Si on La's site next to interstitial H in hexagonal La2O3 in P-3m1 (charge +1, spin 1/2, about C1 symmetry, nucleus: La with 7 O at 2.32 to 2.86 Å, 3.79 Å from the atom with the most spin) was studied in PBEsol on HSE06 geometries (remark: hardly checked against measurements for such a metal; this charge is never the stable one; probably depends on the cell's size; the orbital term is left out, and may be large; the isotropic part lacks core polarization), where its ¹³⁹La isotropic hyperfine coupling constant equals 85.1 MHz and its b(¹³⁹La) (A∥ = a_iso + 2b) equals 5.55 MHz.
The band of the Si-O stretch of OH bonded to Hf and Si (one mode per cell) at the reacting site before the step O-HfI3* + NH3 → O-HfI2(NH2)* + HI (earlier: HfI4 binds at O-H and loses I as HI) on (101) surface of α-cristobalite SiO2 with 4.9 Q³ silanols/nm² (1.6 nm² per periodic cell) was studied in r²SCAN+rVV10 (remark: not checked against measurements; less sure, as it couples to atoms that were held), where its infrared band strength per cell for out-of-plane polarisation equals 49 km/mol.
Within r²SCAN, diffusion of the pair of substitutional P and a vacancy on Si sites along the Σ5 (310)[001] symmetric tilt grain boundary in fluorite CoSi2 (remark: not checked against measurements) is found to have a segregation energy referenced to the identical defect in bulk CoSi2 (negative values favor segregation) of -1.91 eV.
Within r²SCAN, HfC in Fm-3m (in shear on (111) along [11-2], other stresses relaxed) (remark: past the first instability in r2SCAN) is found to have a lowest vibrational frequency of a small supercell strained 21% in shear (rigid translations removed, imaginary shown as negative) of -3.10 THz and a lowest vibrational frequency of a small supercell strained 35% in shear (rigid translations removed, imaginary shown as negative) of -10.99 THz.